Calculated properties

An O atom (bonded to 4 In; 3.55 Å from the defect) at interstitial H (charge +1; as a hydroxyl; nearest metals Zn at 2.4 Å, In at 2.6 Å, In at 2.7 Å, In at 2.8 Å and In at 3.4 Å) in a-In–Ga–Zn–O with cation ratio In:Ga:Zn = 3:1:1 was studied in HSE06 on r²SCAN geometries (remark: such values missed their lab check; a learned potential made the glass), where its ¹⁷O QCC (C_Q) equals -1.82 MHz. Within LAK on r²SCAN geometries, an O atom (bonded to 2 In, 1 Ga and 1 Zn; to 1 In, 1 Ga and 1 Zn without the defect; 3.20 Å from the defect) at an O vacancy (charge 0; the missing O was bonded to 1 In, 1 Ga and 2 Zn; nearest metals Ga at 1.3 Å, Zn at 1.8 Å, Zn at 1.9 Å, In at 2.4 Å and In at 3.3 Å) in a-In–Ga–Zn–O with cation ratio In:Ga:Zn = 2:3:1 (remark: such values missed their lab check; a learned potential made the glass) is found to have a ¹⁷O QCC (C_Q) of 3.29 MHz. An O atom (bonded to 1 In and 2 Ga; 2.98 Å from the defect) at an O vacancy (charge +2; the missing O was bonded to 1 In, 1 Ga and 1 Zn; nearest metals Ga at 2.1 Å, Zn at 2.1 Å, In at 2.2 Å, Ga at 3.1 Å and Ga at 3.3 Å) in a-In–Ga–Zn–O with cation ratio In:Ga:Zn = 3:2:1 was studied in r²SCAN (remark: such values missed their lab check; a learned potential made the glass), where its ¹⁷O QCC (C_Q) equals 4.41 MHz and its EFG asymmetry parameter η equals 0.80. Within LAK on r²SCAN geometries, an O atom (bonded to 2 In and 1 Ga at 1.83 to 2.16 Å) in a-In–Ga–Zn–O with cation ratio In:Ga:Zn = 1:1:2 (no defects, quench #8) (remark: such values missed their lab check; a learned potential made the glass) is found to have a ¹⁷O QCC (C_Q) of 4.41 MHz. Within HSE06 on r²SCAN geometries, an O atom (bonded to 1 In, 1 Ga and 1 Zn; 3.45 Å from the defect) at an O vacancy holding two H (charge +2; as one H on metal and a hydroxyl; the missing O was bonded to 1 In, 1 Ga and 1 Zn; nearest metals Ga at 2.1 Å, Zn at 2.2 Å, In at 2.7 Å, Ga at 2.8 Å and Zn at 3.1 Å) in a-In–Ga–Zn–O with cation ratio In:Ga:Zn = 1:4:1 (remark: such values missed their lab check; a learned potential made the glass) is found to have a ¹⁷O QCC (C_Q) of 5.65 MHz. An O atom (bonded to 2 In and 1 Ga at 1.84 to 2.57 Å) in amorphous In-Ga oxide (In:Ga = 2:1) (defect-free, quenched sample 8) was studied in r²SCAN with semicore states (remark: such values missed their lab check; a learned potential made the glass), where its ¹⁷O QCC (C_Q) equals 4.44 MHz. Within LAK on r²SCAN geometries, an O atom (bonded to 3 Ga; 3.40 Å from the defect) at interstitial H (charge +1; as a hydroxyl; nearest metals Ga at 2.4 Å, Ga at 2.5 Å, Zn at 2.8 Å, Zn at 2.8 Å and Ga at 3.0 Å) in amorphous Ga-Zn-O with Ga:Zn = 1:1 (remark: such values missed their lab check; a learned potential made the glass) is found to have a ¹⁷O QCC (C_Q) of 4.68 MHz. An O atom (bonded to 3 Ga; 3.01 Å from the defect) at an O vacancy (charge 0; the missing O was bonded to 2 Ga and 1 Zn; nearest metals Ga at 1.5 Å, Ga at 1.5 Å, Zn at 2.3 Å, Ga at 2.9 Å and Ga at 3.3 Å) in amorphous Ga-Zn-O with Ga:Zn = 2:1 was studied in HSE06 on r²SCAN geometries (remark: such values missed their lab check; a learned potential made the glass), where its ¹⁷O QCC (C_Q) equals 5.96 MHz. Within LAK on r²SCAN geometries, an O atom (bonded to 1 In and 2 Ga; 3.09 Å from the defect) at an O vacancy holding one H (charge +1; as H on metal; the missing O was bonded to 2 Ga and 1 Zn; nearest metals Ga at 1.7 Å, Zn at 2.1 Å, Ga at 2.8 Å, Zn at 2.9 Å and In at 3.4 Å) in a-In–Ga–Zn–O with cation ratio In:Ga:Zn = 2:1:2 (remark: such values missed their lab check; a learned potential made the glass; includes a lasting rearrangement of the glass) is found to have a ¹⁷O QCC (C_Q) of 5.04 MHz. An O atom (bonded to 4 In at 2.14 to 2.17 Å) in amorphous In-Zn oxide (In:Zn = 2:1) (defect-free, quenched sample 5) was studied in r²SCAN with semicore states (remark: such values missed their lab check; a learned potential made the glass; the sign means little, as η is near 1), where its ¹⁷O QCC (C_Q) equals -1.81 MHz. Within r²SCAN, an O atom (bonded to 3 Ga; 1.81 Å from the defect) at interstitial H (charge -1; as a hydroxyl; nearest metals Ga at 2.4 Å, Ga at 2.5 Å, Ga at 2.5 Å, Ga at 2.7 Å and Ga at 2.8 Å) in amorphous In-Ga oxide (In:Ga = 1:5) (remark: such values missed their lab check; a learned potential made the glass; metals trap two of the electrons, and in HSE06 such forms are almost never as stable as charge +1) is found to have a ¹⁷O QCC (C_Q) of -2.76 MHz and an EFG asymmetry parameter η of 0.86. An O atom (bonded to 3 In; 2.81 Å from the defect) at an O vacancy holding one H (charge +1; as H on metal; the missing O was bonded to 4 In; nearest metals In at 2.1 Å, In at 2.1 Å, In at 2.4 Å, In at 2.5 Å and In at 3.5 Å) in glassy In<sub>2</sub>O<sub>3</sub> was studied in HSE06 on r²SCAN geometries (remark: such values missed their lab check; a learned potential made the glass), where its ¹⁷O QCC (C_Q) equals 5.56 MHz. Within HSE06 on r²SCAN geometries, an O atom (bonded to 1 In and 3 Zn; 3.47 Å from the defect) at an O vacancy (charge 0; the missing O was bonded to 1 Ga and 3 Zn; nearest metals Zn at 1.5 Å, Ga at 1.6 Å, Zn at 2.0 Å, Zn at 2.7 Å and Zn at 3.5 Å) in a-In–Ga–Zn–O with cation ratio In:Ga:Zn = 1:3:6 (remark: such values missed their lab check; a learned potential made the glass) is found to have a ¹⁷O QCC (C_Q) of -1.18 MHz. Within r²SCAN, an O atom (bonded to 3 In and 1 Zn; 2.59 Å from the defect) at interstitial H (charge +1; as a hydroxyl; nearest metals Zn at 2.4 Å, Zn at 2.4 Å, In at 2.6 Å, Ga at 2.7 Å and In at 2.9 Å) in amorphous In-Ga-Zn oxide (In:Ga:Zn = 5:1:6) (remark: such values missed their lab check; a learned potential made the glass) is found to have a ¹⁷O QCC (C_Q) of 2.09 MHz and an EFG asymmetry parameter η of 0.28. Within r²SCAN, an O atom (bonded to 3 In and 1 Zn; 2.92 Å from the defect) at an O vacancy holding two H (charge 0; as two H on metals; the missing O was bonded to 2 In and 2 Zn; nearest metals Zn at 2.0 Å, In at 2.1 Å, Zn at 2.5 Å, In at 2.7 Å and In at 3.4 Å) in amorphous In-Zn oxide (In:Zn = 1:1) (remark: such values missed their lab check; a learned potential made the glass; the structure isn't a minimum in HSE06) is found to have a ¹⁷O QCC (C_Q) of -2.51 MHz and an EFG asymmetry parameter η of 0.62. Within r²SCAN with semicore states, an O atom (bonded to 1 In and 2 Ga at 1.82 to 2.14 Å) in amorphous In-Ga-O with In:Ga = 1:2 (no defects, quench #7) (remark: such values missed their lab check; a learned potential made the glass) is found to have a ¹⁷O QCC (C_Q) of 4.29 MHz.